DFT-HSE06 predicts that wurtzite AlN with Zn on 16.7% of the cation sites and Hf on 16.7% of the cation sites (stress-free, one quasi-random Al32Zn8Hf8N48 cell) (remark: not checked against measurements) has an a-axis lattice constant of 3.221 Å and a lattice parameter c of 5.054 Å.

transition-state theory on rev-vdW-DF2//r²SCAN+rVV10 predicts that the reaction O-H* + Hf(NMe2)4 → O-Hf(NMe2)3* + HNMe2 (Hf(NMe2)4 = tetrakis(dimethylamido)hafnium) at a full inhibitor layer of 3-hexyne (bound by hexyne + H* → C6H11*; 2.7 per nm²) on amorphous TiO2 with 4.1×10¹⁴ OH/cm² (at a gas pressure of 10 Pa, in a 1.46 nm² simulation cell) (remark: not checked against measurements; an unconfirmed saddle; one patch of a glass that a learned potential made; with estimated vibrations) has an Arrhenius Ea of the reaction from the adsorbed state at 250 °C of 1.05 eV, a log10 k_fwd (k_fwd in s⁻¹, adsorbed reactant) at 250 °C of -1.4 and a log10 of the reactive uptake coefficient at 250 °C of -16.5.

CCSD(T)//ωB97X-D3(BJ) predicts that the gas-phase silylation reaction MoOCl3 + SiHCl3 → MoO(SiCl3)Cl2 + HCl (remark: not checked against measurements) has an enthalpy change of the reaction at 298 K of 54.8 kJ mol⁻¹.

ωB97M-V//PBE0-D3(BJ) gives the gas-phase reaction GeMe3(OiPr) → GeMe3(OH) + propene (remark: not checked against measurements) a reaction enthalpy ΔHr at T = 298 K of 61.8 kJ mol⁻¹, a Gibbs free energy change of the reaction at 298 K and 1 bar of 8 kJ mol⁻¹, a Gibbs free energy change of the reaction at 500 K and 1 bar of -31 kJ mol⁻¹ and a Gibbs free energy change of the reaction at 700 K and 1 bar of -70 kJ mol⁻¹.

transition-state theory on ωB97M-V//r²SCAN+rVV10 gives the reaction MoOCl3* + H2 → MoHOCl2* + HCl on methyl-modified amorphous SiO2 (SiOCH surrogate, 2.8 Si-CH3 and 1.4 OH groups/nm²) with O-H* converted to O-MoOCl3* by MoOCl4 through HCl elimination (at a gas pressure of 10 Pa, in a 1.45 nm² simulation cell) (remark: not checked against measurements; one patch of a glass that a learned potential made; the reference surface relaxed to a lower form; the slab may have a lower form) a log10(net TOF / s⁻¹) at 150 °C, without competing reactions of -12.4, a log10(net TOF / s⁻¹) at 250 °C, without competing reactions of -9.6, a log10(net TOF / s⁻¹) at 350 °C, without competing reactions of -7.6 and a log10(net TOF / s⁻¹) at 450 °C, without competing reactions of -6.2.

DFT-r2SCAN predicts that Ru in an interstitial position in zinc blende ZnSe (F-43m, cubic) has a Q_Bader(Ru), q = +2 of 0.39 e, a Q_Bader(Ru), q = +1 of 0.23 e and a Q_Bader(Ru), q = 0 of 0.07 e.

r²SCAN ΔSCF on r²SCAN+rVV10 geometries gives a Si atom (bonded to O and 3 C) of intact adsorbed SiMe3(OEt) on adsorbate-free Mo(110) (areal coverage of 0.89 per square nanometer) (remark: its lab check passed, but had no case like this; the hole is probably overscreened in this small cell) an EB(Si 2p3/2) (EF = 0, calibrated to one experimental line) of 101.71 eV.

r²SCAN on HSE06 geometries gives H in an interstitial position adjacent to H in an interstitial position in alpha-Al2O3 (R-3c, rhombohedral) (charge -1, spin 1/2, about C1 symmetry, nucleus: H with 2 Al at 1.65 Å, part of the defect, 5.11 Å from the atom with the most spin) (remark: this charge is never the stable one) an isotropic component of the ¹H hyperfine tensor of 0.18 MHz, a ¹H anisotropic hyperfine constant b (A∥ = a + 2b) of 0.56 MHz and a spin density integrated over the atom's Voronoi cell of 0.000 electrons.